First-principles data

According to r2SCAN+rVV10, Cr2AlInSe6 (Cm) (spins alternating (001) planes) has a magnetic moment per atom of 0.00 μ_B/atom.